Simulation summary

Within r2SCAN+U, AgRu2V3O12 (P-1) is found to have a compression modulus of 85 GPa.